Computed values

## WGdO₄Cl (C2/m)
PBE+U results
net magnetic moment: 1.00 μB/atom